Simulation summary

isolated Mg adatom on Al(100) by transition-state theory on PBEsol with r²SCAN+rVV10's prefactor (remark: the same calculation in r2SCAN+rVV10 missed its lab check on barriers; the prefactor is assumed, and may be tenfold off) => rate per path of exchange with a surface atom (25 °C) 1e+07 s⁻¹, rate per path of exchange with a surface atom (100 °C) 1.6e+08 s⁻¹, rate per path of exchange with a surface atom (250 °C) 3.5e+09 s⁻¹, rate per path of exchange with a surface atom (400 °C) 2e+10 s⁻¹